DFT results

* monoclinic HfO2 in P21/c, Ba on Hf's site next to interstitial Cu, charge -3, atom: O with 1 Cu at 1.98 Å, 2 Hf at 2.03 to 2.11 Å, 1 O at 2.55 Å and 1 Ba at 2.59 Å, 2.0 Å from the defect: HSE06 ΔSCF on r²SCAN geometries (remark: such values missed their lab check) core-level O 1s binding-energy shift (relative to the same site in the perfect crystal) -1.33 eV, core-level O 1s binding-energy shift (relative to the mean over O's sites in the perfect crystal) -1.59 eV
* nickel interstitial in amorphous MgAl$_{2}$O$_{4}$, Fermi level at mid-gap: PBEsol on r²SCAN geometries (remark: not checked against measurements; a learned potential made the glass) most stable charge state 1 e
* bare α-Al$_{2}$O$_{3}$(0001) slab, ordered monolayer of the thiol C18H38S (R-SH → RS* + H*, R = octadecyl, H* on a surface anion), 2.56 molecules per nm², 1 per cell: rev-vdW-DF2 number of gauche bonds in the tails 0 per cell, mean number of bonds to the surface 1 per molecule, bond length from the molecule's S to the surface's Al 2.20 Å
* Ru(PhEt)(chd) adsorbed on Ru(10-15) precovered with 11.8 H per nm², 1.69 nm² cell, PhEt: ethylbenzene, chd: 1,3-cyclohexadiene: r²SCAN+rVV10//rev-vdW-DF2 (remark: the same calculation in rev-vdW-DF2 missed its lab check on clean surfaces; an adsorbate's ring lies on the surface, and has nearly left its metal) adsorption energy (negative if bound) -4.48 eV
* the gas-phase dissociation Co(acac)(C4H6) → Co(C4H6) + acac, acac: acetylacetonato, ligand: butadiene: B2GP-PLYP-D3(BJ)//ωB97X-D3(BJ) (remark: not checked against measurements; a ground state's spin is unsure) bond dissociation energy at 0 K 4.45 eV
* amorphous SiO$_{2}$ (4.1 F nm⁻²), etch step (*O)2SiF2 + Cl2(g) → (*O)SiClF2 + *OCl (Cl2 breaking the Si-O back bond; once the site has reacted with 1 HF), at a site where one Si atom starts bonded to F at 1.56, F at 1.57, O at 1.60, O at 1.60 Å, 1.45 nm² cell: transition-state theory on rev-vdW-DF2//r²SCAN+rVV10 (remark: r2SCAN+rVV10 missed its lab check on barriers; a lower path may exist; one patch of a glass that a learned potential made; one site of one small amorphous model; the surface is metastable, as it has a lower form) log10 of the rate of crossing the barrier in s⁻¹ (from the gas at 1 Torr, per free site, 25 °C) -45.9, log10 of the rate of crossing the barrier in s⁻¹ (from the gas at 1 Torr, per free site, 250 °C) -25.7, log10 of the rate of crossing the barrier in s⁻¹ (from the gas at 1 Torr, per free site, 600 °C) -14.8, log10 of the rate constant of crossing the barrier in s⁻¹ (from the adsorbed state, 25 °C) -39.5, log10 of the rate constant of crossing the barrier in s⁻¹ (from the adsorbed state, 250 °C) -17.8
* KTaO$_{3}$ (perovskite, 8 f.u. cell, 4 Nb in place of Ta), one quasi-random cell, stress-free, space group Cc, pseudocubic axes a ≤ b ≤ c: r²SCAN+rVV10 (remark: not checked against measurements; includes local shifts around the defects) mean polar displacement of Ta along a 0.045 Å, mean polar displacement of Ta along b 0.045 Å, mean polar displacement of Ta along c 0.045 Å
* H-passivated 4H-SiC(0001), one H per surface Si, after H→Br exchange of 1.0 atoms per nm², 0.98 nm² cell: rev-vdW-DF2//r²SCAN+rVV10 (remark: on the hexagonally stacked one of this polytype's two terraces; r2SCAN+rVV10 missed its lab check on level shifts) shift of the vacuum level from the unmodified surface (against the potential deep in the slab) 0.13 eV
* polar Pca2₁ phase of Hf$_{0.5}$Zr$_{0.5}$O$_{2}$ with 3.12 cat.% Be and compensating vacancies on 1.56% of O sites, (111) film at -2% biaxial strain, one quasi-random Zr16Hf15BeO63 cell, uniform polarization reversal through the tetragonal structure: r²SCAN+rVV10 (remark: not checked against measurements; the tetragonal structure is distorted) switching barrier 36.8 meV per formula unit, energy of the reversed state relative to the start, with the dopants left in place 19.0 meV per formula unit, spontaneous polarization (half the charge switched along c) 45.7 μC/cm², spontaneous polarization (normal to the film) 27.3 μC/cm²
* cleavage of the Sc–O bond by aqueous F⁻ in the Sc(OH)$_{2}$(H$_{2}$O)-OSc(OH)$_{2}$(H$_{2}$O) cluster model of Sc$_{2}$O$_{3}$, 3 further explicit waters, etchant at 1 mol/L, a path on which the metal first binds the new group: ωB97M-V/C-PCM//B3LYP-D4 (remark: this method missed its lab check; includes the metal's uptake of water; the metal may hold too few waters; forms with a further bridge, which can be much lower, were left out) Gibbs energy of the reactant complex relative to the separated reactants (25 °C) -84.5 kJ/mol, Gibbs energy of the first transition state relative to the separated reactants (Sc-F forms, 25 °C) -55.5 kJ/mol, Gibbs energy of the second transition state relative to the separated reactants (Sc-O breaks and H transfer, 25 °C) -85.5 kJ/mol, Gibbs energy of the product complex relative to the separated reactants (25 °C) -92.7 kJ/mol
* amorphous In-Ga-Zn oxide (In:Ga:Zn = 2:3:1), O atom (bonded to 1 In and 3 Ga; 3.23 Å from the defect) at interstitial H (charge +1; as a hydroxyl; nearest metals Ga at 2.6 Å, Ga at 2.6 Å, In at 2.7 Å, Zn at 2.8 Å and Ga at 2.8 Å): LAK on r²SCAN geometries (remark: such values missed their lab check; a learned potential made the glass; includes a lasting rearrangement of the glass) quadrupole coupling C_Q of ¹⁷O -3.26 MHz
* second intermediate in the aqueous cleavage of the Si-N bond of Si(NH2)2-NH in the ring Si(NH2)2NH(SiH2NH)3 (a cluster model of silicon nitride) by water (helped by H3PO4), 3 further explicit waters, etchant at 1 mol/L, associative path; at this point: adduct: B3LYP-D4/C-PCM Si-N distance (bond to the leaving group) 1.750 Å, Si-O distance (new bond) 1.668 Å, angle between the new bond and the bond to the leaving group 120 degrees
* gas-phase abstraction Nb((CH3)3CN)(N(CH3)2)3 + CH3 → Nb((CH3)3CN)(CH3NCH2)(N(CH3)2)2 + CH4: transition-state theory with Eckart tunneling on r²SCAN-D4//ωB97X-D3(BJ) (remark: not checked against measurements) log10 of the rate constant in cm³ molecule⁻¹ s⁻¹ (100 °C, high-pressure limit) -14.8, log10 of the rate constant in cm³ molecule⁻¹ s⁻¹ (200 °C, high-pressure limit) -14.4, log10 of the rate constant in cm³ molecule⁻¹ s⁻¹ (300 °C, high-pressure limit) -14.1, log10 of the rate constant in cm³ molecule⁻¹ s⁻¹ (400 °C, high-pressure limit) -13.9
* amorphous oxide with a metal composition of In:Ga:Zn = 3:1:2, O atom (bonded to 1 In and 2 Ga; 3.53 Å from the defect) at interstitial H (charge -1; as a hydroxyl; nearest metals Ga at 2.3 Å, Zn at 2.6 Å, In at 2.7 Å, Ga at 2.8 Å and In at 2.8 Å): LAK on r²SCAN geometries (remark: such values missed their lab check; a learned potential made the glass; it may ionize in a larger cell; metals trap two of the electrons, and in HSE06 such forms are almost never as stable as charge +1) quadrupole coupling C_Q of ¹⁷O 4.64 MHz
* CuAu-I ordered In$_{0.5}$Ga$_{0.5}$As, nearest-neighbor Be$_{\mathrm{Ga}}$–H$_{\mathrm{i}}$ pair, In and Ga in alternate (001) planes (the real alloy is mostly random), charge 0, Cs symmetry, local vibrational mode: the 6th highest of 6: r2SCAN (remark: the cell may be too small; may lie within the host's longitudinal optical band) share of the mode's kinetic energy (on the defect's Be) 0.74, share of the mode's kinetic energy (on an As 2.23 Å from the defect's Be) 0.04, angle of the motion from the c axis (for the defect's Be) 51 degrees
* HNMe2 adsorbed on Si(111), with one F on each top Si atom, coverage 0.87 per nm², intact: r²SCAN+rVV10 (remark: not checked against measurements; an idealized termination) adsorption energy (negative if bound) -0.66 eV
* heavily doped SiGe (F-43m) with 3.12% substitution of Si by V ([V] = 7.3×10²⁰ cm⁻³), ordered alloy, periodic array of neutral dopants, at the undoped r2SCAN lattice, no spin-orbit coupling: LAK on r²SCAN geometries (remark: not checked against measurements) mean energy of the majority-spin V d level in the conduction band (above the valence band edge) 1.48 eV, bottom of the majority-spin V d level in the conduction band (above the valence band edge) 1.20 eV, top of the majority-spin V d level in the conduction band (above the valence band edge) 1.88 eV, filling of the majority-spin V d level in the conduction band 0.0 %, share on V of the majority-spin V d level in the conduction band 51 %
* Mg-doped tetragonal (P42/nmc) HfO$_{2}$ with Mg on 6.25% of cation sites and compensating vacancies on 3.12% of O sites, clamped to the polar phase's (111) plane at -2% biaxial strain, in its own lowest orientation, one quasi-random Hf30Mg2O62 cell: r²SCAN+rVV10 (remark: the tetragonal cell is distorted, and is tetragonal only on average) volume per cation site 33.38 Å³, mean in-plane stress (positive if tensile) -0.5 GPa
* diamond-cubic Ge in Fd-3m, Nb on Ge's site, at the measured lattice, charge -1, spin 1, about Td symmetry, nucleus: Nb with 4 Ge at 2.53 Å, part of the defect and with the most spin: PBEsol on HSE06 geometries (remark: transition-metal guests' couplings missed their lab check; the orbital term is left out, and may be large) axial ⁹³Nb hyperfine coupling b (A∥ = a + 2b) 0.00 MHz
* AlN(10$\bar{1}$0) with NH$_{2}$ and H coadsorbed one per site on all first-layer Al and N atoms respectively, band of the Al-N stretch of NH2 bonded to Al (one mode per cell) at the reacting site after the step N-H* + SiMe3(NMe2) → N-SiMe3* + HNMe2, 0.9 nm² cell: r²SCAN+rVV10 (remark: the product may have lower forms) mean length of the stretching bonds 1.827 Å, Cartesian force constant between the bond's two atoms (along the bond) 15.5 eV/Å²
* molybdenum silicide (MoSi$_{2}$) in I4/mmm, cleavage along a (001) plane doped with S at Si sites, C11b structure, 2.44 S per nm² or 1 per 4 primitive cells of the plane, neutral cell, cut between atomic planes 1.33 Å apart, with Si outermost on both sides: r2SCAN rigid separation energy (at a rigid opening of 0.25 Å) 0.353 J/m², rigid separation energy (at a rigid opening of 0.45 Å) 0.903 J/m², rigid separation energy (at a rigid opening of 0.52 Å) 1.113 J/m², rigid separation energy (at a rigid opening of 0.65 Å) 1.500 J/m², rigid separation energy (at a rigid opening of 0.9 Å) 2.172 J/m², rigid separation energy (at a rigid opening of 1.4 Å) 3.133 J/m²
* step cyclo[CH(SiI)CHCHCHCH]* → cyclo[CH(Si)CHCHCHCH]* + I* on silicon-terminated C49-TiSi$_{2}$(021) (axes a < c < b): rev-vdW-DF2 (remark: the barrier may be too low, as DFT didn't follow the whole path) I-Si distance in the transition state (breaking bond) 3.08 Å, magnitude of the transition state's imaginary frequency (rigid slab) 27 cm-1, net Bader charge on the adsorbate in the transition state -1.38 e, zero-point correction to the forward barrier -0.02 eV
* Si dangling bond (backed by two Si and one O) with As in place of the Si near the interface of SiO2 on Si0.75Ge0.25(001) strained to Si, 0.8 Å into the Si0.75Ge0.25 from interface 2: TASK (remark: one site in one model; shallow levels aren't counted) stable charge across the gap of Si0.75Ge0.25 0.00 e
* N$_{2}$O* dissociation to NO* and N* on the Rh(111) surface at a Cp precoverage of 1.9 nm⁻², 1.57 nm² cell: rev-vdW-DF2 (remark: this method missed its lab check on clean surfaces' barriers) activation barrier from the adsorbed reactant 0.34 eV, reverse activation barrier from the separately adsorbed products 2.18 eV, energy of the transition state relative to the gas-phase reactant -0.42 eV